NbF₅ on hydroxylated α-Al₂O₃(0001) with 15.3 bridging OH per nm², adsorbed without dissociation, 0.73/nm² by r²SCAN+rVV10 (remark: not checked against measurements; counts from the monomer, though the vapour can be largely dimers; a bond of the surface opens) → adsorption energy E_ads (negative = exothermic) -1.82 eV
TiN (100), bare, MoO2Cl2 adsorbed on a full inhibitor layer of 3-hexyne (bound by hexyne → C6H9* + ½ H2; 2.8 per nm²), less one molecule per cell,, 1.78 nm² supercell by optB88-vdW//r²SCAN+rVV10 (remark: not checked against measurements; its electronic state is in doubt) → energy change on adsorption of the intact molecule (negative if bound) -3.80 eV
cubic gallium(III) arsenide, Pt_Ga, spin state with total moment 0 μB for defect charge -1 and 1 μB for defect charge -2 by HISS (remark: the spin is unsure; this method missed its lab check) → charge-state transition level (−/2−) referenced to the VBM 1.30 eV, charge-state transition level (−/2−) under the CBM 0.42 eV
clean Ru(0001), TiCl4 adsorbed on a full inhibitor layer of (dimethylamino)trimethylsilane (bound by SiMe3(NMe2) → SiC5H14N* + ½ H2; 1.9 per nm²), less one molecule per cell,, supercell area 1.57 nm², p_gas = 10 Pa by transition-state theory on rev-vdW-DF2//r²SCAN+rVV10 (remark: not checked against measurements; with estimated vibrations) → log10 of the equilibrium site occupancy (fraction of sites) by the intact molecule at 250 °C, neglecting reactions 0.0
β-gallia, V_O, on O bonded to 3 Ga at 1.91 Å on average, magnetization 0 μB per cell at charge +2 and 1 μB per cell at charge +1, not the lowest-energy form at charge +2 by HSE (remark: one charge is never the lowest (negative U); one vibration describes it poorly; the host also self-traps holes; such barriers missed their lab check, and real ones can be far lower) → classical barrier for hole capture at charge state +1 (configuration-coordinate diagram) 0.47 eV
gaseous SiH3Me, name: methylsilane by ωB97M-V without VV10//ωB97X-D3(BJ) (remark: not checked against measurements) → mean electronic polarisability at zero frequency 6.38 Å3
trifluoroacetylacetone (enol) adsorbed on hydroxylated monoclinic HfO2(-111), with 2.3 terminal OH and 2.3 bridging OH per nm², adsorbed without dissociation, 0.76/nm² by HSE06-D3//r²SCAN+rVV10 (remark: not checked against measurements; at best metastable, as a reacted form is lower in r2SCAN+rVV10) → adsorption energy E_ads (negative = exothermic) -1.44 eV
amorphous Si₃N₄ substrate covered with NH₂ at 4.3 per nm² and NH at 4.3 per nm², etch step (*N)2SiF2 + HF(g) → (*N)SiF3 + *NH (HF breaking the Si-N back bond, with a neighbouring group of the surface as the proton's relay; once the site has reacted with 1 HF; the site also has a dative bond to *NH), at the Si that starts bonded to F at 1.64, F at 1.68, N at 1.86, N at 1.96 and N at 1.97 Å, whose 1.86 Å bond breaks, 1.16 nm² cell by transition-state theory on rev-vdW-DF2//r²SCAN+rVV10 (remark: r2SCAN+rVV10 missed its lab check on barriers; its edge-sharing tetrahedra may be unusually reactive; one patch of a glass that a learned potential made; one site of one small amorphous model; the surface is metastable, as it has a lower form) → log10(r/s⁻¹) for barrier crossing per vacant site from the gas at 1 Torr and 250 °C -1.3, log10(r/s⁻¹) for barrier crossing per vacant site from the gas at 1 Torr and 600 °C 0.3, base-10 logarithm of the first-order rate constant in s⁻¹ for reaction of the adsorbed reactant at 25 °C -9.7, base-10 logarithm of the first-order rate constant in s⁻¹ for reaction of the adsorbed reactant at 250 °C -0.1, base-10 logarithm of the first-order rate constant in s⁻¹ for reaction of the adsorbed reactant at 600 °C 5.0